BP (space group P63/mmc, #194), freestanding sheet, 2 layers by DFT-LDA -> computed band-gap energy 0.33 eV [experimental value: bulk BP (zinc blende, F-43m): band gap 2.0 eV]
MgZnSe2 (space group R3m), (11-20) surface, 12.2 Å film by SevenNet-l3i5+D3(BJ) (machine-learned potential) -> surface energy 0.62 J/m2